In the lab, Pt (Fm-3m) shows an activation energy of diffusion of 193 kJ/mol (for Al, dilute). We ran r2SCAN on Vac(Pt)-mediated Al(Pt) diffusion in Pt and found that its three-dimensional migration energy is 1.11 eV, its energy of the highest saddle point for an impurity jump is 0.66 eV, its Ea for diffusion is 1.69 eV, its vacancy formation energy is 0.58 eV and its solute–vacancy binding energy Eb (Eb > 0 for attraction) is 0.00 eV.
We ran RPA+ on r2SCAN's orbitals on Vac(As)-mediated Te(As) diffusion in AsGa (q=-2) (remark: this method missed its lab check) and found that its three-dimensional diffusion barrier is 3.13 eV.
When interstitial antimony (Sbᵢ) diffusion in GaP (q=+1) is calculated with CCSD(T) embedded in RPA+ (remark: The region's orbitals weren't clearly set apart from the rest in both structures, so the two regions may not be alike), the three-dimensional diffusion barrier is 1.17 eV.
When interstitial aluminum (Alᵢ) diffusion in diamond-cubic C (space group Fd3̄m, #227) (q=+1) is calculated with r2SCAN, the three-dimensional migration energy is 0.46 eV.
We ran RPA+ on HSE06's orbitals on Vac(P)-mediated S(P) diffusion in InP (q=+2) (remark: The guest and the vacancy have formal charges of one sign, so they may repel, and be kept together only by the definition; The program warned of gap_may_close; this method missed its lab check) and found that its three-dimensional diffusion barrier is 2.33 eV.
When Zn migration by the interstitial mechanism in La2O3 (hexagonal, charge 0) is calculated with r2SCAN (remark: this method missed its lab check), the diffusion barrier in the (0 0 1) plane is 0.92 eV.
We ran r2SCAN on Ge migration by the interstitial mechanism in MgO (space group Fm-3m) (rock-salt, charge 0) and found that its migration energy in the (1 1 1) plane is 0.36 eV and its three-dimensional diffusion barrier (upper limit) is 0.57 eV.
When Vac(Al)-mediated Zn(Al) diffusion in AlN (q=-4) is calculated with RPA+ on HSE06's orbitals (remark: The guest and the vacancy have formal charges of one sign, so they may repel, and be kept together only by the definition; this method missed its lab check), the diffusion barrier in the (0 0 1) plane is 2.36 eV.
We ran CCSD(T) embedded in RPA+ on interstitial silver (Agᵢ) diffusion in rhombohedral AlLaO₃ (q=+1) (remark: this method missed its lab check) and found that its three-dimensional diffusion barrier is 1.40 eV.
When Vac(Si)-mediated As(Si) diffusion in 3C-CSi (q=0, unpaired electrons: 1) is calculated with HSE06 (remark: In earlier runs, with structures that HSE06 relaxed itself, its barrier was 4.90 eV, so r2SCAN's may not suit this or the later methods; this method missed its lab check), the three-dimensional diffusion barrier is 4.80 eV.
We ran HSE06 on Vac(Si)-mediated As(Si) diffusion in Si (q=0, unpaired electrons: 1) and found that its three-dimensional migration energy is 1.30 eV and its energy of the highest saddle point for an impurity jump is 1.30 eV.
When Vac(N)-mediated O(N) diffusion in β-N₄Si₃ (q=+2) is calculated with RPA+ on HSE06's orbitals (remark: At the highest saddle the closed shell isn't the lowest electronic state; this method missed its lab check), the migration energy Em parallel to [0 0 1] is 5.25 eV.